First-principles data

1. zinc-blende SiGe (F-43m), interstitial H, an ordered alloy, net spin 0 μB at charge +1 and 1 μB at charge 0, in a metastable form at charge 0: hybrid DFT (HSE06) (remark: one charge is never the lowest (negative U); from an extrapolated curve; such barriers missed their lab check, and real ones can be far lower) classical electron-capture energy barrier from the crossing of the configuration-coordinate curves, initial charge +1 0.27 eV
2. bixbyite In2O3 (Ia-3), vacancy of O next to a vacancy of O, net spin 1 μB at charge +3 and 0 μB at charge +2, in a metastable form at charge +3: hybrid DFT (HSE06) (remark: one charge is never the lowest (negative U); the pair isn't bound at some charges; from an extrapolated curve; such barriers missed their lab check, and real ones can be far lower) classical electron-capture energy barrier from the crossing of the configuration-coordinate curves, initial charge +3 0.25 eV
3. monoclinic HfO2 (P21/c), Ba on Hf's site, net spin 0 μB at charge 0 and 1 μB at charge -1: DD-r²SCAN (remark: one charge is never the lowest (negative U); the host also self-traps holes; from an extrapolated curve; such barriers missed their lab check, and real ones can be far lower) classical barrier for hole capture at charge state -1 (configuration-coordinate diagram) 0.07 eV, Marcus barrier for valence-band hole capture by the -1 charge state 0.15 eV
4. wurtzite GaN (P63mc), Ag on Ga's site, net spin 3 μB at charge +1 and 2 μB at charge 0: DD-r²SCAN (remark: such barriers missed their lab check, and real ones can be far lower) classical barrier for hole capture at charge state 0 (configuration-coordinate diagram) 0.25 eV, Marcus barrier for valence-band hole capture by the 0 charge state 0.20 eV